First-principles data

Mo2O2IBr3 [P1]; r²SCAN+rVV10 (remark: doubtful); magnetic moment per atom: 0.3 Bohr magnetons per atom
Cr2NiPtN [P4/mmm, No. 123]; r2SCAN; magnetic moment per atom: 1.3 Bohr magnetons per atom
MoTlOCl4 [C2, No. 5], -1.5% (100) biaxial strain; r2SCAN; magnetic moment per atom: 0.1 Bohr magnetons per atom
KFeF6 [R-3m, No. 166]; r²SCAN+rVV10; magnetic moment per atom: 0.4 Bohr magnetons per atom
V2Co3 [I4/mmm, No. 139], P = 16 GPa; r²SCAN+rVV10; magnetic moment per atom: 0.4 Bohr magnetons per atom
Fe6MnPdB4 [Amm2, No. 38]; r2SCAN; magnetic moment per atom: 1.4 Bohr magnetons per atom
BaMoAsO6 [P312]; LAK; magnetic moment per atom: 0.1 Bohr magnetons per atom
CsErS2 [R-3m, No. 166], biaxially strained by +2.4% in the (0001) plane, cell otherwise fixed; LDA+U; magnetic moment per atom: 0.8 Bohr magnetons per atom
ZnCuP2O7 [P1]; r2SCAN; magnetic moment per atom: 0.1 Bohr magnetons per atom
Ag3CoAl4 [P4/mmm]; r2SCAN; magnetic moment per atom: 0.1 Bohr magnetons per atom
CoPdNi2N [P4/mmm, No. 123]; vdW-DF-cx (remark: not the ground state); magnetic moment per atom: 0.0 Bohr magnetons per atom
FeF4 [Cmmm, No. 65], [100] axis strained uniaxially by +1.5%; r2SCAN (remark: not the ground state); magnetic moment per atom: 0.0 Bohr magnetons per atom
NaFe2IO6 [R3, No. 146]; LDA+U; magnetic moment per atom: 0.0 Bohr magnetons per atom
V4Fe3W [Im-3m, No. 229]; OFR2; magnetic moment per atom: 0.2 Bohr magnetons per atom
Ag2CdVTe4 [I-42m, No. 121], [001] axis strained uniaxially by -0.5%; LDA; magnetic moment per atom: 0.1 Bohr magnetons per atom
WFeCoSi [F-43m, No. 216]; PBEsol+SOC; magnetic moment per atom: 0.6 Bohr magnetons per atom
CdNiC2O6 [R-3, No. 148], -2% (0001) biaxial strain; r²SCAN+rVV10; magnetic moment per atom: 0.2 Bohr magnetons per atom
PtNi5 [P-6m2, No. 187], +0.75% (0001) biaxial strain; PBEsol+SOC; magnetic moment per atom: 0.6 Bohr magnetons per atom
TaFeNiAl [I-4m2, No. 119]; MS-PBEl; magnetic moment per atom: 0.5 Bohr magnetons per atom
cubic perovskite SrRuO3; r2SCAN; magnetic moment per atom: 0.4 Bohr magnetons per atom [experiment: SrRuO3 (Pnma): saturation moment per atom 0.32 μB]
TiMo3S6Te2 [P3m1, No. 156], at the lattice parameters of ZrMo3S6Te2; HSE06+D3(BJ); magnetic moment per atom: 0.0 Bohr magnetons per atom
Mn2PtGe [P4/mmm, No. 123], [100] axis strained uniaxially by -2.4%; optB86b-vdW+SOC; magnetic moment per atom: 1.5 Bohr magnetons per atom
LiLu2RuO6 [P21/c, No. 14]; BLYP; magnetic moment per atom: 0.3 Bohr magnetons per atom
MgMnPt2 [Pmmm, No. 47], P = 4.5 GPa; LDA (VWN); magnetic moment per atom: 0.0 Bohr magnetons per atom